Computed values

cubic BN (F-43m) doped with Sn on 3.12% of the B sites (2.7×10²¹ cm⁻³), non-SOC calculation, ordered array of neutral impurities, host at its undoped r2SCAN lattice constants; HSE06 on r²SCAN geometries (remark: not checked against measurements); height of the Fermi level above the conduction band bottom for rigid-band doping of the pure crystal to the same free-electron density: 0.762 eV; density of states at the Fermi energy for a rigid-band model of the pristine host with equal electron density: 5.7e+21 per eV per cm³
a-InGaZnO (In:Ga:Zn = 2:3:1), O atom (bonded to 1 In and 2 Ga; 3.38 Å from the defect) at interstitial H (charge -1; as H on metal; nearest metals In at 1.7 Å, Zn at 2.7 Å, Zn at 2.9 Å, Ga at 3.3 Å and Ga at 3.8 Å); r²SCAN (remark: such values missed their lab check; a learned potential made the glass; usually not the lowest form at this charge; includes a lasting rearrangement of the glass); ¹⁷O quadrupole coupling constant (C_Q): 6.07 MHz; asymmetry parameter η of the electric field gradient tensor: 0.27
post-reaction complex of the abstraction InF3 + GeH3 → InF2 + GeH3F in the gas phase, S = 1/2; ωB97M-V//ωB97X-D3(BJ) (remark: not checked against measurements); ΔH(298 K) relative to separated reactants: -167.3 kJ/mol
reaction Ni(iPr-dad)2* → Ni(CH3CH(CH3)NCHCHNC(CH3)CH3)(iPr-dad)* + H* on Ni/Si-terminated NiSi(111) precovered with 1.3 N(CH3)2 per nm², 1.54 nm² cell, iPr-dad: 1,4-diisopropyl-1,4-diazabutadiene; r²SCAN+rVV10//rev-vdW-DF2 (remark: the same calculation in rev-vdW-DF2 missed its lab check on clean surfaces' barriers; any barrier to entering the layer is left out); TS energy vs. gas-phase reactant: -1.19 eV
the reaction Al(CH3CH(CH2)CH3)2(iPr-amd)* → Al(CH3CH(CH2)CH3)2* + iPr-amd* on Al-terminated Ni2Al3(10-11), iPr-amd: N,N'-diisopropylacetamidinate; optB88-vdW//rev-vdW-DF2 (remark: this method puts whole depositions too far uphill); reaction energy with each species adsorbed separately: -0.60 eV
pristine Mo(110) slab, band of the bend of CH bonded to two C, Mo and Pt (mixed with the rock of CH3 bonded to C; bend of CH bonded to two C and three Mo; one mode per cell) at the reacting site after the step Pt(MeCp)Me3 → Pt(MeCp)Me2* + Me*, cell area 1.1 nm²; rev-vdW-DF2 (remark: such values missed their lab check in r2SCAN+rVV10; other bonds also changed, which the equation doesn't show; the product may have lower forms); harmonic vibrational wavenumber ν̃: 1011 cm⁻¹
pristine (111) facet of Au, ordered monolayer of the phosphonic acid C4H11O3P (R-PO(OH)2 → RPO3* + H2, R = butyl), surface density 3.92 molecules per nm², 2 in each cell; optB88-vdW on rev-vdW-DF2 geometries (remark: not checked against measurements; without the herringbone reconstruction); grafting energy per molecule from the vapour onto the ungrafted surface (favourable when negative): 0.76 eV
polar orthorhombic (Pca21) ZrO2 with Mg on 6.25% of the cation sites and Mo on 6.25% of the cation sites, zero external stress, random alloy modelled by one Zr28Mg2Mo2O64 SQS; r²SCAN; mean static dielectric constant at fixed strain: 28.9; static dielectric constant along the long a axis at fixed strain: 22.2; static dielectric constant along b at fixed strain: 30.7; static dielectric constant along the polar c axis at fixed strain: 33.8
single Au atom adsorbed on Pt(111) at a biaxial strain of −3%; PBEsol (remark: the same calculation in r2SCAN+rVV10 missed its lab check on metal adatoms; the adatom is partly embedded, or the surface buckles under it; probably depends on the cell's size); adsorption energy relative to the free atom (negative = bound): -3.032 eV
hexagonal gallium mononitride, nearest-neighbor Cd_{Ga}–Fe_{Ga} pair, charge 0, spin 2, about C1 symmetry, nucleus: Ga with 4 N at 1.93 to 1.97 Å, 3.19 Å from the atom with the most spin; PBEsol on HSE06 geometries (remark: the isotropic part lacks core polarization); ⁶⁹Ga isotropic hyperfine coupling: 14.6 MHz; ⁶⁹Ga anisotropic hyperfine parameter b (A∥ = a + 2b): 1.62 MHz
reaction AlCpI* → AlI* + (Cp)* on Al/Cu-terminated θ-CuAl2(101); rev-vdW-DF2; length of the breaking Al-C bond in the transition state: 2.69 Å; absolute value of the transition-state imaginary frequency, frozen slab: 54 cm⁻¹; net atomic Bader charges summed over the adsorbate in the transition state: -0.33 e; change in forward activation energy on including zero-point energy: -0.02 eV
SiCl2N(CH3)2* → SiClN(CH3)2* + Cl* on the Mo/Si-terminated (110) surface of tetragonal MoSi2; harmonic transition-state theory on RPBE//rev-vdW-DF2 (remark: no saddle was found on the path); log10 of the rate constant of the forward reaction in s⁻¹ at 200 °C: 13.0; log10 of the rate constant of the forward reaction in s⁻¹ at 300 °C: 13.1; log10 of the rate constant of the forward reaction in s⁻¹ at 400 °C: 13.1; log₁₀(k_−1/s⁻¹), reverse step, per site with θ = 1 for each reacting adsorbate, T = 300 °C: 10.0
near-interface Si dangling bond with two Si and one Ge back-bonds at SiO2 on Si-strained Si0.5Ge0.5(001), 0.8 Å into the Si0.5Ge0.5 from interface 2, total charge 0, reaction: Si• + HF → Si-F + H; r²SCAN (remark: one path at one site in one model; not checked against measurements); energy of the separated products relative to the separated reactants: 0.33 eV
cubic SrTiO3 (Pm-3m) with Ge on 12.5% of the Ti sites (2.1×10²¹ cm⁻³), periodic array of neutral dopants, at the undoped r2SCAN lattice, no spin-orbit coupling; r²SCAN (remark: the same calculation in HSE06 missed its lab check); calculated change in E_g with doping (host-like valence edge to host-like conduction edge): 0.032 eV
wurtzite AlN(0001) capacitor with short-circuited Al(111) electrodes, single-domain film of 12 cation layers, abrupt interfaces, fcc-Al coherently strained to the film; LDA on r²SCAN+rVV10 geometries (remark: not checked against measurements; an electrode reconstructed); E_⊥ in the film (normal to the film plane, negative if opposing P): 0.3 MV/cm
the reaction ZrI4* + AlI3* → AlI4* + ZrI3* on Al-terminated D023-ZrAl3(110); harmonic transition-state theory on r²SCAN+rVV10//rev-vdW-DF2 (remark: the same calculation in rev-vdW-DF2 missed its lab check on barriers; the path's real top is probably higher; only an estimate, as no saddle converged; further bonds break past the saddle); log10(k_f/s⁻¹) at 200 °C, per site at unit coverages: -1.8; log10(k_f/s⁻¹) at 300 °C, per site at unit coverages: 1.0; log10(k_f/s⁻¹) at 400 °C, per site at unit coverages: 2.9; log₁₀(k_−1/s⁻¹), reverse step, per site with θ = 1 for each reacting adsorbate, T = 300 °C: 13.1
w-ZnS:Ca with Ca at 8.33% of cation sites, zero stress, one Zn44Ca4S48 SQS supercell, best unconstrained minimum-energy path found for switching 48 f.u.; r²SCAN+rVV10; average volume per cation in the transition-state structure: 40.91 Å3; saddle-point c/a ratio: 1.601; calculated E_gap (at the transition state): 2.66 eV
Nb (space group Im-3m), Na migration by the vacancy mechanism, on Nb's site, paired with a vacancy of Nb; PBEsol on r²SCAN geometries (remark: not checked against measurements); migration barrier in all three dimensions: 0.74 eV; highest saddle-point energy for solute jumps, relative to the most stable solute–vacancy pair: 0.10 eV; vacancy–solute binding energy, positive for attraction: 0.58 eV
monoclinic hafnium(IV) oxide (space group No. 14), nearest-neighbor Al_{Hf}–S_{O} pair, charge -1, on the O site with 4 Hf at 2.14 to 2.25 Å, atom: S with 1 Al at 2.24 Å, 3 Hf at 2.48 to 2.54 Å and 5 O at 2.72 to 2.85 Å, part of the defect; r²SCAN; S Bader charge q (ground state): -1.23 e
the gas-phase reaction Mo((CH3)3CN)2(N(CH3)2)2 + SiH3OH → Mo((CH3)3CNH)((CH3)3CN)(N(CH3)2)2(OSiH3), second reactant: a molecular model of a lone silanol, in its smallest model; surface modeled: silica; PW6B95-D3(BJ)//ωB97X-D3(BJ) (remark: not checked against measurements); ΔH of reaction at 298 K: -53.4 kJ/mol
trinickel silicide (Ni3Si) (space group No. 221), La_{Ni} center, Δμ_i ≤ 0 and vacancy E_f ≥ 0 as the only bounds on the rich limits, no limits from other compounds; RPBE on r²SCAN geometries (remark: not checked against measurements); heat of solution of bulk lanthanum at the Ni-rich limit: 3.63 eV; heat of solution of bulk lanthanum at the Si-rich limit: 3.06 eV
reaction Mo(N(CH3)2)4(g) + 5/2 N2H4(g) → MoN(s) + 8 HCN(g) + 13 H2(g); r²SCAN+rVV10//rev-vdW-DF2 (remark: this method missed its lab check, putting depositions too far uphill); reaction energy from total electronic energies: 13.14 eV; ΔG_rxn (200 °C, each gas at 1 bar): -1.43 eV; ΔG_rxn (300 °C, each gas at 1 bar): -3.78 eV; ΔG_rxn (400 °C, each gas at 1 bar): -6.16 eV
interstitial H near the HfO2/Si(001) interface, interface 2, a-HfO2 on the lower Si(001) face, 0.6 Å into the HfO2, charge +1: bonded to 1 O, charge -1: bonded to 1 Si; HSE06 (remark: one site in one model; one charge is only metastable; this method missed its lab check); (+1/0) charge transition level above the Si VBM: 1.69 eV; E_CBM(Si) − ε(+1/0): -0.57 eV; Fermi level above the amorphous HfO2 VBM at which charge states +1 and 0 have equal formation energy: 4.54 eV; energy from the +1/0 transition level up to the amorphous HfO2 CBM: 1.01 eV; (0/-1) charge transition level above the Si VBM: -0.08 eV; E_CBM(Si) − ε(0/-1): 1.21 eV
wurtzite aluminium nitride, Ca_{Al} center, charge +1, spin 1, about Cs symmetry, nucleus: Ca with 5 N at 2.16 to 2.85 Å, part of the defect, 2.23 Å from the atom with the most spin; HSE06 (remark: the sign means little, as η is near 1); quadrupole coupling constant e²qQ/h of ⁴³Ca: -3.85 MHz; η_Q: 0.95